{"formula": "a-SiC:H with 42 at.% H (modeled as Si₄₀C₄₄H₆₀)", "case": "reaction Si-CH3 + H2 → Si-H + CH4 of one molecule with one Si-CH3 bond, at one 1.86 Å bond picked as typical, with the attacked Si bonded to 4 C, and the leaving C to 3 H and 1 Si at angles of 107°, 113° and 114° to the bond, at the transition state", "xc": "r2SCAN+rVV10", "remark": "the glass is a bond-switching model; other bonds change too", "Bader charge on the attacked Si atom [e]": 2.74, "QTAIM charge of the leaving C atom [e]": -0.53, "Bader charge of the molecule's attacking hydrogen [e]": -0.46, "Bader charge on the transferred H atom [e]": 0.12}
{"formula": "organosilicate glass (SiCOH) with one methyl group to each Si (modelled as Si22C22O33H66)", "case": "reaction Si-CH3 + H2O → Si-OH + CH4 of one molecule with one Si-CH3 bond, at one 1.85 Å bond picked for a low transition state, with the attacked Si bonded to 2 O and 2 C, and the leaving C to 3 H and 1 Si at angles of 111°, 111° and 113° to the bond, in the product", "xc": "r2SCAN+rVV10", "remark": "the glass is a bond-switching model", "Bader charge on the attacked Si atom [e]": 3.15, "net Bader charge on the reacting molecule's O [e]": -1.46}
{"formula": "amorphous SiO2 of ordinary density, built by bond switching", "case": "reaction Si-O + HF → Si-F + H-O of one molecule with one Si-O bond, at one 1.64 Å bond picked for a low product, with the attacked Si bonded to 4 O, and the leaving O to 2 Si at an angle of 143° to the bond, with the molecule beside it, before it reacts", "xc": "r2SCAN+rVV10", "remark": "the glass is a bond-switching model", "Bader charge on the attacked Si atom [e]": 3.26, "QTAIM charge of the leaving O atom [e]": -1.63, "net Bader charge on the reacting molecule's F [e]": -0.78, "Bader charge on the transferred H atom [e]": 0.75}
{"formula": "a-SiCN:H with 39 at.% H (modeled as Si₃₆N₂₂C₂₈H₅₄)", "case": "reaction Si-CH3 + HF → Si-F + CH4 of one molecule with one Si-CH3 bond, reactant complex at a single typical site: bond length 1.87 Å, Si under attack with 2 N and 2 C neighbors, departing C with 3 H and 1 Si neighbors at 107°, 111° and 115° to the bond", "xc": "r2SCAN+rVV10", "remark": "the glass is a bond-switching model", "Bader charge on the attacked Si atom [e]": 2.90, "QTAIM charge of the leaving C atom [e]": -0.64, "net Bader charge on the reacting molecule's F [e]": -0.79, "Bader charge on the transferred H atom [e]": 0.68}
{"formula": "amorphous hydrogenated silicon-rich nitride (SiN:H) with 13 atomic percent hydrogen (simulation cell Si₅₂N₅₆H₁₆)", "case": "reaction Si-N + H2 → Si-H + H-N of one molecule with one Si-N bond, at one 1.79 Å bond picked for a low transition state, with the attacked Si bonded to 2 N and 2 Si, and the leaving N to 3 Si at angles of 112° and 115° to the bond, with the molecule beside it, before it reacts", "xc": "r2SCAN+rVV10", "remark": "the glass is a bond-switching model", "Bader charge on the attacked Si atom [e]": 1.40, "QTAIM charge of the leaving N atom [e]": -2.29, "Bader charge of the molecule's attacking hydrogen [e]": -0.01, "Bader charge on the transferred H atom [e]": -0.01}
{"formula": "Si₃₂C₁₆O₄₈H₃₂ supercell representing OSG (SiCOH) with one CH₂ bridge per three oxygen bridges", "case": "reaction Si-O + NH3 → Si-NH2 + H-O of one molecule with one Si-O bond, at the top of the reaction barrier for one typical 1.62 Å bond, first shell of attacked Si: 4 O, of departing O: 2 Si, starting angle at O 136°", "xc": "r2SCAN+rVV10", "remark": "the glass is a bond-switching model", "Bader charge on the attacked Si atom [e]": 3.22, "QTAIM charge of the leaving O atom [e]": -1.51, "net Bader charge on the reacting molecule's N [e]": -1.51, "Bader charge on the transferred H atom [e]": 0.59}
{"formula": "a-SiN:H with 20 at.% H (Si₄₄N₆₂H₂₆ model)", "case": "reaction Si-N + H2O → Si-OH + H-N of one molecule with one Si-N bond, at one 1.79 Å bond picked for a low transition state and for a low product, with the attacked Si bonded to 1 H and 3 N, and the leaving N to 1 H and 2 Si at angles of 109° and 136° to the bond, at the transition state", "xc": "r2SCAN+rVV10", "remark": "the glass is a bond-switching model", "Bader charge on the attacked Si atom [e]": 3.04, "QTAIM charge of the leaving N atom [e]": -1.86, "net Bader charge on the reacting molecule's O [e]": -1.40, "Bader charge on the transferred H atom [e]": 0.64}
{"formula": "carbon-doped oxide (SiCOH) with two CH3 for every three Si (amorphous Si₂₇C₁₈O₄₅H₅₄ model)", "case": "reaction Si-CH3 + NH3 → Si-NH2 + CH4 of one molecule with one Si-CH3 bond, reactant complex at a single typical site: bond length 1.83 Å, Si under attack with 3 O and 1 C neighbors, departing C with 3 H and 1 Si neighbors at 108°, 111° and 113° to the bond", "xc": "r2SCAN+rVV10", "remark": "the glass is a bond-switching model", "Bader charge on the attacked Si atom [e]": 3.15, "QTAIM charge of the leaving C atom [e]": -0.80, "net Bader charge on the reacting molecule's N [e]": -1.19, "Bader charge on the transferred H atom [e]": 0.39}
{"formula": "amorphous SiOCN (hydrogen content 11 at.%, cell composition Si₄₀O₄₀N₁₈C₁₀H₁₄)", "case": "reaction Si-C + H2O → Si-OH + H-C of one molecule with one Si-C bond, at one 1.88 Å bond picked as typical, with the attacked Si bonded to 2 O, 1 N and 1 C, and the leaving C to 4 Si at angles of 105°, 111° and 122° to the bond, in the product", "xc": "r2SCAN+rVV10", "remark": "the glass is a bond-switching model; other bonds change too", "Bader charge on the attacked Si atom [e]": 3.20, "QTAIM charge of the leaving C atom [e]": -2.12, "net Bader charge on the reacting molecule's O [e]": -1.47, "Bader charge on the transferred H atom [e]": 0.05}
{"formula": "a-SiCN:H with 21 at.% H (modeled as Si₄₆N₃₂C₂₆H₂₈)", "case": "reaction Si-H + HF → Si-F + H2 of one molecule with one Si-H bond, at one 1.49 Å bond picked for a low transition state, with the attacked Si bonded to 1 H, 1 N and 2 C, and the leaving H to 1 Si, in the product", "xc": "r2SCAN+rVV10", "remark": "the glass is a bond-switching model; other bonds change too", "Bader charge on the attacked Si atom [e]": 2.96, "net Bader charge on the reacting molecule's F [e]": -0.88}
{"formula": "amorphous phosphosilicate with a 1:8 phosphorus-to-silicon atom ratio (represented by Si₃₂P₄O₇₄)", "case": "reaction Si-O + HF → Si-F + H-O of one molecule with one Si-O bond, at one 1.63 Å bond picked for a low product, with the attacked Si bonded to 4 O, and the leaving O to 2 Si at an angle of 156° to the bond, at the transition state", "xc": "r2SCAN+rVV10", "remark": "the glass is a bond-switching model", "Bader charge on the attacked Si atom [e]": 3.26, "QTAIM charge of the leaving O atom [e]": -1.56, "net Bader charge on the reacting molecule's F [e]": -0.81, "Bader charge on the transferred H atom [e]": 0.68}
{"formula": "Si₂N₂O in non-crystalline form", "case": "reaction Si-N + HBr → Si-Br + H-N of one molecule with one Si-N bond, at one 1.73 Å bond picked for a low transition state, with the attacked Si bonded to 1 O and 3 N, and the leaving N to 3 Si at angles of 93° and 156° to the bond, with the molecule beside it, before it reacts", "xc": "r2SCAN+rVV10", "remark": "a learned potential made the glass", "Bader charge on the attacked Si atom [e]": 3.09, "QTAIM charge of the leaving N atom [e]": -2.30, "net Bader charge on the reacting molecule's Br [e]": -0.27, "Bader charge on the transferred H atom [e]": 0.21}
{"formula": "borophosphosilicate glass with three B and two P to 14 Si (modelled as Si28B6P4O75)", "case": "reaction Si-O + HF → Si-F + H-O of one molecule with one Si-O bond, at one 1.61 Å bond picked as typical, with the attacked Si bonded to 4 O, and the leaving O to 2 Si at an angle of 137° to the bond, with the molecule beside it, before it reacts", "xc": "r2SCAN+rVV10", "remark": "the glass is a bond-switching model", "Bader charge on the attacked Si atom [e]": 3.27, "QTAIM charge of the leaving O atom [e]": -1.62, "net Bader charge on the reacting molecule's F [e]": -0.79, "Bader charge on the transferred H atom [e]": 0.76}
{"formula": "Si₃₀C₁₀O₅₅H₃₀ model of organosilicate glass (SiCOH) with a methyl-to-silicon ratio of 1:3", "case": "reaction Si-O + H2O → Si-OH + H-O of one molecule with one Si-O bond, transition state of the attack on Si with 3 O and 1 C neighbours, at one 1.64 Å bond chosen for a low-lying TS, the departing O joined to 2 Si at 124° to the bond", "xc": "r2SCAN+rVV10", "remark": "the glass is a bond-switching model", "Bader charge on the attacked Si atom [e]": 3.14, "QTAIM charge of the leaving O atom [e]": -1.56, "net Bader charge on the reacting molecule's O [e]": -1.38, "Bader charge on the transferred H atom [e]": 0.66}
{"formula": "amorphous SiBCN (hydrogen content 8 at.%, cell composition Si₂₈B₂₄N₅₄C₈H₁₀)", "case": "reaction Si-C + H2O → Si-OH + H-C of one molecule with one Si-C bond, initial state with the molecule next to the bond, one site chosen for a low-lying TS, bond length 1.93 Å, attacked Si neighbors: 3 N + 1 C, leaving C neighbors: 2 B + 2 Si, angles to the bond: 95°, 112°, 129°", "xc": "r2SCAN+rVV10", "remark": "the glass is a bond-switching model", "Bader charge on the attacked Si atom [e]": 2.96, "QTAIM charge of the leaving C atom [e]": -2.48, "net Bader charge on the reacting molecule's O [e]": -1.36, "Bader charge on the transferred H atom [e]": 0.62}
{"formula": "CaMgSi₂O₆ in non-crystalline form", "case": "reaction Si-O + H2O → Si-OH + H-O of one molecule with one Si-O bond, at one 1.59 Å bond picked as typical, with the attacked Si bonded to 4 O, and the leaving O to 1 Si and 2 Ca at angles of 129° and 130° to the bond, before the molecule comes", "xc": "r2SCAN+rVV10", "remark": "a learned potential made the glass", "Bader charge on the attacked Si atom [e]": 3.23, "QTAIM charge of the leaving O atom [e]": -1.58}
{"formula": "borosilicate glass with four B to 15 Si (modelled as Si30B8O72)", "case": "reaction Si-O + HF → Si-F + H-O of one molecule with one Si-O bond, at one 1.63 Å bond picked as typical, with the attacked Si bonded to 4 O, and the leaving O to 2 Si at an angle of 126° to the bond, with the molecule beside it, before it reacts", "xc": "r2SCAN+rVV10", "remark": "the glass is a bond-switching model", "Bader charge on the attacked Si atom [e]": 3.26, "QTAIM charge of the leaving O atom [e]": -1.63, "net Bader charge on the reacting molecule's F [e]": -0.77, "Bader charge on the transferred H atom [e]": 0.74}
{"formula": "a-SiO₂ (1 OH per 6 Si, Si₃₆O₇₅H₆ supercell)", "case": "reaction Si-OH + HCl → Si-Cl + H2O of one molecule with one Si-OH bond, at one 1.62 Å bond picked for a low transition state, with the attacked Si bonded to 4 O, and the leaving O to 1 H and 1 Si at an angle of 118° to the bond, at the transition state", "xc": "r2SCAN+rVV10", "remark": "the glass is a bond-switching model; a higher saddle may lie on the way", "Bader charge on the attacked Si atom [e]": 3.22, "QTAIM charge of the leaving O atom [e]": -1.44, "net Bader charge on the reacting molecule's Cl [e]": -0.74, "Bader charge on the transferred H atom [e]": 0.67}
{"formula": "hydrogen-free silicon oxycarbide glass with 9 atomic percent carbon (simulated as Si₄₂C₁₀O₆₄)", "case": "reaction Si-O + H2O → Si-OH + H-O of one molecule with one Si-O bond, reaction product at one 1.67 Å bond chosen for a low-energy saddle point, where the attacked Si had 4 O neighbours and the leaving O had 2 Si, its other bond lying at 133° to this one", "xc": "r2SCAN+rVV10", "remark": "the glass is a bond-switching model", "Bader charge on the attacked Si atom [e]": 3.25, "QTAIM charge of the leaving O atom [e]": -1.46, "net Bader charge on the reacting molecule's O [e]": -1.47, "Bader charge on the transferred H atom [e]": 0.67}
{"formula": "amorphous Si₄₄O₆₆ cell representing SiOₓ at x = 1.5", "case": "reaction Si-Si + NH3 → Si-NH2 + H-Si of one molecule with one Si-Si bond, at one 2.36 Å bond picked for a low product, with the attacked Si bonded to 2 O and 2 Si, and the leaving Si to 2 O and 2 Si at angles of 97°, 115° and 117° to the bond, at the transition state", "xc": "r2SCAN+rVV10", "remark": "the glass is a bond-switching model; other bonds change too", "Bader charge on the attacked Si atom [e]": 2.40, "QTAIM charge of the leaving Si atom [e]": 1.36, "net Bader charge on the reacting molecule's N [e]": -1.44, "Bader charge on the transferred H atom [e]": 0.02}
{"formula": "amorphous Zn2SiO4", "case": "reaction Si-O + HF → Si-F + H-O of one molecule with one Si-O bond, at one 1.63 Å bond picked as typical, with the attacked Si bonded to 4 O, and the leaving O to 1 Si and 2 Zn at angles of 122° and 129° to the bond, in the product", "xc": "r2SCAN+rVV10", "remark": "a learned potential made the glass; other bonds change too", "Bader charge on the attacked Si atom [e]": 3.24, "QTAIM charge of the leaving O atom [e]": -1.28, "net Bader charge on the reacting molecule's F [e]": -0.87, "Bader charge on the transferred H atom [e]": 0.63}
{"formula": "a-Si:H with 10 at.% H (H₁₂Si₁₀₈ model)", "case": "reaction Si-Si + H2 → Si-H + H-Si of one molecule with one Si-Si bond, at one 2.44 Å bond picked as typical, with the attacked Si bonded to 4 Si, and the leaving Si to 4 Si at angles of 99°, 107° and 132° to the bond, in the product", "xc": "r2SCAN+rVV10", "remark": "a learned potential made the glass", "Bader charge on the attacked Si atom [e]": 0.56, "QTAIM charge of the leaving Si atom [e]": 0.55, "Bader charge of the molecule's attacking hydrogen [e]": -0.62, "Bader charge on the transferred H atom [e]": -0.64}
{"formula": "FSG dielectric (SiOF) with [F] = 7 at.% (Si₃₆F₈O₆₈)", "case": "reaction Si-F + NH3 → Si-NH2 + HF of one molecule with one Si-F bond, at one 1.58 Å bond picked for a low transition state, with the attacked Si bonded to F at 1.58, O at 1.60, O at 1.61 and O at 1.62 Å, and the leaving F to Si at 1.58 Å, the 1st of 2 such, in the product", "xc": "r2SCAN+rVV10", "remark": "the glass is a bond-switching model", "Bader charge on the attacked Si atom [e]": 3.23, "net Bader charge on the reacting molecule's N [e]": -1.63}